Simulation summary

A (112) slab of Y2Ag3 intermetallic [I4/mmm] was studied in r2SCAN, where its surface energy equals 1.15 J/m2. Within r2SCAN, AsHS2 [Cc] is found to have a bulk modulus of 11 GPa. A (001) slab of ZrAgZn intermetallic [I4mm] was studied in r2SCAN, where its surface energy equals 1.15 J/m2. Mg3CdTe4 [P-43m] (temperature: 300, mass of: Cd, mass: 200.6) was studied in Boltzmann equation in r2SCAN+rVV10, with Cd's mass set to 200.6, where its share of the lattice thermal conductivity that is tunnelling between modes at 300 K by the Boltzmann equation in r2SCAN, with one element's mass changed equals 1.96 %, its share of the heat-carrying phonons' scattering that is by four-phonon collisions at 300 K by the Boltzmann equation in r2SCAN, with one element's mass changed equals 19.3 %, its free path beyond which half of the heat is carried at 300 K by the Boltzmann equation in r2SCAN, with one element's mass changed equals 93.3 nm, its lattice thermal conductivity along a at 300 K by the Boltzmann equation in r2SCAN, with one element's mass changed equals 4.81 W/(m K), its lattice thermal conductivity along b at 300 K by the Boltzmann equation in r2SCAN, with one element's mass changed equals 4.81 W/(m K) and its lattice thermal conductivity along c at 300 K by the Boltzmann equation in r2SCAN, with one element's mass changed equals 4.81 W/(m K). Within r2SCAN+rVV10, the (213) surface of Cu2HgSnTe4 [I-42m] is found to have a surface energy of 0.48 J/m2. Within r2SCAN, KScMo2O8 (potassium scandium molybdate) [P-3m1] is found to have a density of 3.22 g/cm³, an energy above competing phases of -12 meV/atom and a cohesive energy of 5.82 eV/atom. Experiment gives it a density of 3.21 g/cm³ (X-ray density). the magnesium vanadium oxide Mg4VO5 [I4/m] was studied in Boltzmann equation in r2SCAN+U (remark: without scattering by spins), where its lattice thermal conductivity in r2SCAN+U at 300 K in the worst direction equals 33.1 W/(m K) and its mean lattice thermal conductivity at 300 K by the Boltzmann equation in r2SCAN+U equals 33.58 W/(m K). Sb3Se2 [C2/m] was studied in r2SCAN+rVV10, where its magnetic moment equals 0.00 μB/atom. Within r2SCAN+rVV10, TlIn4 intermetallic [I4/m] is found to have a volume of 26.4 Å³/atom. Within r2SCAN, CuHg2BSe4 [I-4] is found to have an electron-phonon coupling λ with 0.1 holes per atom in r2SCAN of 0.50, a logarithmic mean energy of the phonons that couple with 0.1 holes per atom in r2SCAN of 10.3 meV, a superconducting temperature by anisotropic theory with 0.1 holes per atom in r2SCAN of 1.2 K and a superconducting temperature with 0.1 holes per atom in r2SCAN of 1.1 K. Mg2PbGeP4 [I-4] was studied in HSE06, where its computed band gap equals 1.59 eV. Within r2SCAN, the magnesium zinc oxide Mg2ZnO3 [Immm] is found to have a shear modulus of 111 GPa and a Young's modulus of 274 GPa. the calcium cadmium selenide CaCd3Se4 [P-43m] was studied in DD-r2SCANH with spin-orbit coupling, where its computed band gap equals 2.51 eV. Mg2TeS [I-42d] was studied in Boltzmann equation in r2SCAN+rVV10, where its share of the lattice thermal conductivity that is tunnelling between modes at 300 K by the Boltzmann equation in r2SCAN equals 1.38 %, its ratio of the best direction's lattice thermal conductivity to the worst's at 300 K by the Boltzmann equation in r2SCAN equals 1.04, its lattice thermal conductivity in its worst direction at 300 K by the Boltzmann equation in r2SCAN equals 8.22 W/(m K), its mean width of the phonons, as a share of their frequency, at 300 K by the Boltzmann equation in r2SCAN equals 0.85 % and its mean lattice thermal conductivity in r2SCAN with dispersion forces at 300 K equals 8.45 W/(m K). the iron titanium oxide Fe6Ti4O15 [P-1] was studied in HSE06, on the structure from r2SCAN+U, where its electronic permittivity equals 6.03. the scandium hafnium nitride ScHf3N4 [Cmmm] was studied in r2SCAN, for the best-conducting or the mean polarisation, where its energy of the lowest plasmon for the best-conducting or the mean polarisation equals 2.98 eV. Within r2SCAN, post-perovskite CaRhO3 is found to have a formation energy of -1.92 eV/atom. the gadolinium iron oxide Gd3FeO6 [Cmc2_1] was studied in r2SCAN+U, where its free path beyond which half of the heat is carried at 600 K by the Boltzmann equation in r2SCAN+U equals 26.1 nm and its share of the heat-carrying phonons' scattering that is by four-phonon collisions at 600 K by the Boltzmann equation in r2SCAN+U equals 9.9 %. MgGeTeO6 [P-31c] was studied in HSE06, where its formation energy equals -1.65 eV/atom. The (001) surface of Lu(OH)2Cl [P21/m] was studied in r2SCAN+rVV10, where its ionization potential equals 7.63 eV. the gadolinium copper oxide GdCuO2 [R-3m] was studied in r2SCAN+U (remark: without scattering by spins), where its lattice thermal conductivity along a at 300 K by the Boltzmann equation in r2SCAN+U equals 17.85 W/(m K), its lattice thermal conductivity along b at 300 K by the Boltzmann equation in r2SCAN+U equals 17.85 W/(m K), its lattice thermal conductivity along c at 300 K by the Boltzmann equation in r2SCAN+U equals 18.39 W/(m K), its lattice thermal conductivity in its best direction at 300 K by the Boltzmann equation in r2SCAN+U equals 18.39 W/(m K) and its mean lattice thermal conductivity with one isotope of each element at 300 K by the Boltzmann equation in r2SCAN+U equals 18.39 W/(m K). epsilon-Hf3N2 was studied in r2SCAN, where its formation energy equals -1.64 eV/atom. Within r2SCAN, the titanium molybdenum boride Ti2MoB6 [P6/mmm] is found to have a density of 5.55 g/cm³, an energy above competing phases of 32 meV/atom, a cohesive energy of 6.64 eV/atom and a states at Fermi level of 0.30 per eV per atom. Within r2SCAN+U with independent particles and r2SCAN+U's gap, at long wavelengths, the zinc cobalt iron oxide Zn3CoFe8O16 [Cm] (gap: own, wavelength: 589, thickness: 50) is found to have a long-wave refractive index by independent particles of 2.30 and a long-wave birefringence by independent particles of 0.024.